Computed values

Compound; System; Theory; Remark; Result
amorphous SiO2 with 1.4 free OH per nm²; "etch step (*O)SiF3 + HCl(g) → *OH + SiClF3(g) (HCl breaking the last Si-O back bond; once the site has reacted with 2 HF), at the Si that starts bonded to F at 1.56, F at 1.57, F at 1.58 and O at 1.59 Å, whose 1.59 Å bond breaks, 1.45 nm² cell"; rev-vdW-DF2//r2SCAN+rVV10; "not checked against measurements; one patch of a glass that a learned potential made; one site of one small amorphous model; the surface is metastable, as it has a lower form"; "E_ads of the reactant (negative if bound) -0.23 eV; ΔE (separated reactants → separated products) 0.49 eV; reaction energy E_rxn (separated reactants to separated products, best of the sites sampled) 0.35 eV; reaction energy from separated reactants to adsorbed products 0.12 eV; desorption energy of the gas-phase product 0.37 eV"
Si(100)-(2×1), with one H on each dimer atom; reaction Si-H* + Ta(NMe2)5 → Si-NMe2* + TaH(NMe2)4 (ligand's swap with surface hydrogen), 1.18 nm² cell; HSE06-D3(BJ)//r2SCAN+rVV10 with a ωB97M-V cluster correction; not checked against measurements; "E_ads before reaction (negative = bound) -0.93 eV; ΔE_rxn (separated reactants → separated products) 0.00 eV; reaction energy from isolated reactants to adsorbed products (before desorption) -0.13 eV; gaseous product desorption energy 0.13 eV"
hydroxylated α-Al2O3(0001) with 15.3 bridging OH per nm²; reaction O-H* + GeMe4 → O-GeMe3* + CH4 (first ligand exchange), simulation cell of area 1.37 nm²; rev-vdW-DF2//r2SCAN+rVV10; not checked against measurements; "E_ads before reaction (negative = bound) -0.40 eV; ΔE_rxn (separated reactants → separated products) 0.69 eV; ΔE from infinitely separated reactants to infinitely separated products for the best of the sites tested -0.62 eV; reaction energy from isolated reactants to adsorbed products (before desorption) 0.48 eV; gaseous product desorption energy 0.20 eV"
Ge(111) whose top-layer Ge atoms each carry one H; "etch step (*Ge)GeBr3 + Br2(g) → *GeBr + GeBr4(g) (Br2 breaking the last Ge-Ge back bond; once the site has reacted with 2 HBr), cell area 1.25 nm²"; RPBE//r2SCAN+rVV10; not checked against measurements; "reactant adsorption energy before reaction (negative means binding) 0.12 eV; ΔE_rxn (separated reactants → separated products) -2.17 eV"
β-phase Si3N4(0001) at coverages of 6.0 NH2 nm⁻² and 6.0 NH nm⁻²; reaction N-H* + Sn(tBu)(NMe2)3 → N-Sn(tBu)(NMe2)2* + HNMe2 (first ligand exchange), simulation cell of area 1.50 nm²; HSE06-D3(BJ)//r2SCAN+rVV10; not checked against measurements; "E_ads before reaction (negative = bound) -1.04 eV; ΔE_rxn (separated reactants → separated products) -0.85 eV; reaction energy from isolated reactants to adsorbed products (before desorption) 0.00 eV"
Si0.5Ge0.5(100)-(2×1), with one Cl on each dimer atom; etch step H(g) → H (on its neighbour Si), with the surface's Si-Si parted (the first reaction of H• near the Si-Si back bond of (*GeCl)(*Si)2SiCl), near the site: one Si atom starts bonded to Si at 2.36, Si at 2.36, Si at 2.39, Ge at 2.41 Å, 1.22 nm² cell; RPBE//r2SCAN+rVV10; "not checked against measurements; one random arrangement of the alloy"; "reactant adsorption energy before reaction (negative means binding) 0.08 eV; reaction energy from the separated reactants to the product -0.81 eV"
clean m-HfO2(-111); reaction AlMe2Cl → AlMeCl* + Me* (dissociative adsorption), simulation cell of area 1.31 nm²; RPBE//r2SCAN+rVV10; not checked against measurements; "E_ads before reaction (negative = bound) -1.33 eV; reaction energy referenced to the separated reactants, for the most favorable site found -0.89 eV"
CuCl(110); ligand transfer Cl* + Sn(acac)2 → acac* + SnCl(acac), which hands acac to a top Cu atom (originally bonded to 3 Cl), 1.60 nm² cell; r2SCAN+rVV10; "not checked against measurements; the whole slab distorted, so it may not be the real surface"; "reactant adsorption energy before reaction (negative means binding) -1.40 eV; reaction energy from the separated reactants to the adsorbed products, before desorption -0.60 eV; reaction energy from the separated reactants to the separated products, in the surface's lowest form found 0.16 eV"
bare (10-10)-oriented AlN substrate; "etch step *AlCl + Cl2(g) → *AlCl-Cl + Cl (on 1 Al), where Cl is shared with Al (Cl2 splitting its Cl-Cl bond; once the site has reacted with 1 Cl2), in-plane cell area of 0.93 nm²"; HSE06-D3(BJ)//r2SCAN+rVV10; not checked against measurements; E_ads of the reactant (negative if bound) -0.95 eV
diamond(100)-(2×1), with one H on each dimer atom; etch step (*C)2(*CH)CH + CF3(g) → (*C)2(*CH)C• + CHF3(g) (CF3• taking H), 1.01 nm² cell; HSE06-D3(BJ)//r2SCAN+rVV10 with a CCSD(T) cluster correction; not checked against measurements; "E_ads of the reactant (negative if bound) -0.12 eV; ΔE (separated reactants → separated products) -0.09 eV; reaction energy from separated reactants to adsorbed products -0.33 eV; desorption energy of the gas-phase product 0.24 eV"